Computed values

* Cd5HgSSe5 (space group #146), Cd-site Al (AlCd) (site 2 of 3), 1 out of 10: r²SCAN lattice constant a 7.452 Å, length of lattice vector c 21.09 Å, mean dopant–neighbour distance over the 4 closest atoms 2.403 Å, change in average atomic volume -0.536 %
* Co3CuAl4 (space group #10): r²SCAN lattice constant a 4.062 Å, lattice parameter b 2.803 Å, length of lattice vector c 8.414 Å